Simulation summary

Q: What does PBEsol give for cubic GeTiO3 (space group Pm-3m)?
A: The 50th-percentile optical transition energy is 4.487 eV, the Hill-averaged Poisson ratio is 0.306, the longitudinal wave speed cL in a polycrystal is 8.000 km s⁻¹, the polycrystalline transverse sound velocity is 4.231 km s⁻¹ and the elastic Debye temperature θD is 626.8 K.

Task: estimate the r2SCAN result for tetragonal Ti2Fe2In (space group P4/mbm) (remark: doubtful).
Answer: net magnetic moment μ 0.6 Bohr magnetons per atom

Q: What does HSE06+SOC give for Cs3ScF6 (space group Fm-3m) (on the lattice of Cs3TbF6)?
A: The calculated energy gap is 7.9 eV.

Q: What does PBEsol give for monoclinic SrSn2NiF8 (space group P2/m)?
A: The CBM effective mass is 1.18 m_e.

Task: estimate the SevenNet-l3i5 (machine-learned potential) result for orthorhombic Y2PdGe6 (space group Amm2).
Answer: average volume per atom 20 Å³/atom

Q: What does vdW-DF2 give for tetragonal Ba2Ag4CuGe3 (space group P-4m2)?
A: The calculated energy gap is 0.0 eV.

Q: What does PBEsol give for orthorhombic NbV2Si (space group Ama2) (+1% biaxial strain in the (100) plane)?
A: The mean density of states in a window of roughly ±0.2 eV centred on EF is 1.458 states/eV per atom, the elastic strain energy is 3.654 meV per atom and the mean in-plane stress σ∥ (positive = tensile) is 3.357 GPa.

Task: estimate the HSE06+D3 result for rhombohedral C4F6 (space group R-3m) (at 3 GPa) (remark: doubtful).
Answer: hole effective mass mh* harmonically averaged over directions 5.491 m_e

Q: What does PBEsol give for rhombohedral SrLa2SnO6 (space group R3) (R3 order with 40% unlike pairs) (remark: doubtful: a label or description may not fit the structure that was computed)?
A: The average volume per atom is 15 Å³/atom.

Q: What does GFN1-xTB (tight binding) give for tetragonal Be4ZnTe5 (space group I-4m2)?
A: The incompressibility is 80 GPa.

Q: What does HSE06 give for Zr2Ni4GaSb (space group P-3m1) (+2% uniaxial strain along [1-100])?
A: The average volume per atom is 15 Å³/atom.

Task: estimate the DD-r²SCANH result for Na2ZnSiSe4 (space group I-42m).
Answer: calculated energy gap 2.6 eV

Q: What does LDA give for monoclinic C6H4S4 (space group P21/c) (at 6 GPa)?
A: The calculated minimum direct band gap is 0.720 eV.

Q: What does PBEsol give for hexagonal Sc3Pd2In4 (space group P-6)?
A: The minimum optical phonon frequency ω_min at the Γ point (imaginary modes negative) is 73.95 cm-1.

Task: estimate the HSE06 result for monoclinic CuCoP2O7 (space group C2) (at 4 GPa) (remark: doubtful).
Answer: net magnetic moment μ 0.4 Bohr magnetons per atom

Task: estimate the r²SCAN+D3(BJ) result for CS2 (space group Pbcn) (at 2 GPa).
Answer: average volume per atom 22 Å³/atom

Task: estimate the PBEsol+DMFT result for tetragonal MnFe5Ga4 (space group P4/mmm) (+2.25% shear strain between [100] and [001]).
Answer: calculated energy gap 0.0 eV

Task: estimate the HSE06+D3(BJ) result for ScPS4 (space group P-1) (-2.25% biaxial strain in the (001) plane, other dimensions held).
Answer: calculated minimum direct band gap 2.853 eV

Task: estimate the LDA result for tetragonal NbCo3Si2 (space group P4/mmm) (on the lattice of NbCo3Al2) (remark: doubtful: the smearing may have much effect on the result).
Answer: max. atomic spin moment ms 0.000 μB

In experiments on HfTiO4 (Pbcn), the density is 7.21 g/cm³.
Q: What does PBEsol give for HfTiO4 (space group P212121)?
A: The crystallographic density Dx is 6.826 g/cc, the average distance from each atom to its closest neighbor is 1.952 Å, the unit-cell edge length a is 5.329 Å, the unit-cell parameter b is 5.599 Å, the lattice parameter c is 9.471 Å and the mean distance between the hafnium site and the 6 closest atoms is 2.068 Å.

Task: estimate the SevenNet-l3i5 (machine-learned potential) result for rhombohedral Fe6InSi (space group R-3m).
Answer: elastic tensor component C44 24.74 GPa, Hill-averaged Poisson ratio 0.407, longitudinal wave speed cL in a polycrystal 5.051 km s⁻¹, polycrystalline transverse sound velocity 2.000 km s⁻¹ and elastic Debye temperature θD 290.6 K

Task: estimate the PBEsol result for orthorhombic YCoAl2 (space group Cmcm).
Answer: ΔEf -0.6 eV per atom

Task: estimate the SevenNet-l3i5 (machine-learned potential) result for FeCo8 (space group I4/mmm).
Answer: incompressibility 115 GPa

Q: What does EAM (force field) give for beta1-Cu3Al (space group Fm-3m) (-1.5% biaxial strain in the (110) plane)?
A: The elastic strain energy is 6.753 meV per atom and the mean in-plane stress σ∥ (positive = tensile) is -6.898 GPa.